{"compound": "the reaction Rh(cyclo[C(CH2)CHCHCHCH])* → Rh* + cyclo[C(CH2)CHCHCHCH]* on Rh(100)", "method": "harmonic transition-state theory on rev-vdW-DF2", "remark": "this method missed its lab check on barriers; an adsorbate's ring lies on the surface, and has nearly left its metal", "200 °C forward rate constant, log10(k/s⁻¹)": 5.2, "300 °C forward rate constant, log10(k/s⁻¹)": 6.5, "400 °C forward rate constant, log10(k/s⁻¹)": 7.4}
{"compound": "amorphous In-Ga-O with In:Ga = 2:1", "system": "O atom (bonded to 4 In; 2.80 Å from the defect) at interstitial H (charge +1; as a hydroxyl; nearest metals In at 2.5 Å, In at 2.6 Å, In at 2.7 Å, In at 2.7 Å and Ga at 3.2 Å)", "method": "LAK on r2SCAN geometries", "remark": "such values missed their lab check; a learned potential made the glass", "¹⁷O C_Q [MHz]": 1.83}
{"compound": "gaseous SnCl3(OPh)", "system": "name: trichloro(phenoxo)tin", "method": "G0W0@ωB97X-D3(BJ)//ωB97X-D3(BJ)", "remark": "not checked against measurements", "EB of occupied level 8 (numbered from the HOMO, degenerate levels grouped) [eV]": 12.9, "EB of occupied level 9 (numbered from the HOMO, degenerate levels grouped) [eV]": 13.0, "EB of occupied level 10 (numbered from the HOMO, degenerate levels grouped) [eV]": 13.9, "EB of occupied level 11 (numbered from the HOMO, degenerate levels grouped) [eV]": 14.2, "EB of occupied level 12 (numbered from the HOMO, degenerate levels grouped) [eV]": 14.8, "EB of occupied level 13 (numbered from the HOMO, degenerate levels grouped) [eV]": 15.9}
{"compound": "monoclinic HfO2(001) film on an amorphous SiO2 substrate", "system": "O atom (bonded to 2 Hf at 1.95 to 1.97 Å with an angle of 112°; 4.5 Å from the defect's centre; 0.3 Å into the monoclinic HfO2 from the interface) at interstitial H (charge -1; 4.1 Å into the amorphous SiO2 from the interface) in a stack", "method": "PBEsol ΔSCF on HSE06 geometries", "remark": "atoms' shifts narrowly missed their lab check; one small model of the interface", "shift in the oxygen 1s binding energy from its average in the interior of the monoclinic HfO2 in the structure without the defect [eV]": -1.34, "initial-state binding-energy shift ΔE_init of O 1s w.r.t. the interior average of pristine monoclinic-phase HfO2 [eV]": -1.36, "final-state contribution to the O 1s core-level shift relative to the average line inside defect-free monoclinic HfO2 [eV]": 0.02}
{"compound": "gas-phase protolysis Hf(N(CH3)2)3Cp + HCOOH → Hf(N(CH3)2)3(HCOO) + CpH", "method": "transition-state theory with Eckart tunneling on ωB97M-V//ωB97X-D3(BJ)", "remark": "this method missed its lab check on rates; part of the path wasn't followed, so the barrier may be higher", "base-10 logarithm of the limiting high-pressure rate constant k∞ in cm³ molecule⁻¹ s⁻¹ at 100 °C": -22.6, "base-10 logarithm of the limiting high-pressure rate constant k∞ in cm³ molecule⁻¹ s⁻¹ at 200 °C": -21.2, "base-10 logarithm of the limiting high-pressure rate constant k∞ in cm³ molecule⁻¹ s⁻¹ at 300 °C": -20.2, "base-10 logarithm of the limiting high-pressure rate constant k∞ in cm³ molecule⁻¹ s⁻¹ at 400 °C": -19.4}
{"compound": "ZnS", "space_group": "F-43m", "system": "S on Zn's site at the perfect screw dislocation, Burgers vector 1/2⟨110⟩, line along ⟨110⟩, core structure: shuffle set, in the middle of a six-membered ring, one defect per 15.2 Å of line", "method": "r2SCAN meta-GGA", "remark": "this method missed its lab check in Si; the core shifts or is rebuilt, so it depends on the defects' spacing", "dislocation binding energy for a Fermi level 0.12 eV above the valence band maximum, positive if attractive [eV]": 1.85, "dislocation binding energy for a Fermi level 2.52 eV above the valence band maximum, positive if attractive [eV]": 3.05}
{"compound": "GaAlSb2", "space_group": "P-4m2", "system": "Mg on Al's site, an ordered alloy", "method": "DD-RSH-CAM", "remark": "this method missed its lab check", "highest stable charge state [e]": 0.00, "minimum stable charge state [e]": -1}
{"compound": "Ca-doped GaAs (F-43m, 3.4×10²⁰ cm⁻³, 1.56% of Ga sites substituted)", "system": "periodic charge-neutral doping, pristine r2SCAN lattice constants, SOC not included", "method": "LAK on r2SCAN geometries", "remark": "the same calculation in HSE06 missed its lab check; the mass is rough, as the band is strongly mixed", "optical m* for p-type carriers [mₑ]": 0.577, "bare plasma frequency ωp [eV]": 0.906}